{"compound": "HgAlGaTe2Se2", "space_group": "P1", "method": "vdW-DF3-opt1", "calculated band gap [eV]": 0.97}